Computed values

At the r2SCAN level, Mg5Ir6Sn (Cmmm) shows an Ir 5d PDOS at EF (states/eV/Ir atom) of 0.46, a Sn 5s PDOS at EF (states/eV/Sn atom) of 0.045 and a Sn 5p PDOS at EF (states/eV/Sn atom) of 0.24.
At the r2SCAN level, FeGaPtTi (F4̄3m) shows a Ti 3d PDOS at EF (states/eV/Ti atom) of 0.38, a Fe 3d PDOS at EF (states/eV/Fe atom) of 0.53, a Pt 5d PDOS at EF (states/eV/Pt atom) of 0.15, a Ga 4s PDOS at EF (states/eV/Ga atom) of 0.018 and a Ga 4p PDOS at EF (states/eV/Ga atom) of 0.14.
According to r2SCAN, MoNi₂Rh (Pnma) has a Mo 4d PDOS at EF (states/eV/Mo atom) of 0.77, a Ni 3d PDOS at EF (states/eV/Ni atom) of 0.57 and a Rh 4d PDOS at EF (states/eV/Rh atom) of 0.51.
According to r2SCAN, GaLa₂Ni₃ (Fmmm) has a La 5d PDOS at EF (states/eV/La atom) of 0.77, a La 4f PDOS at EF (states/eV/La atom) of 0.086, a Ni 3d PDOS at EF (states/eV/Ni atom) of 0.54, a Ga 4s PDOS at EF (states/eV/Ga atom) of 0.067 and a Ga 4p PDOS at EF (states/eV/Ga atom) of 0.73.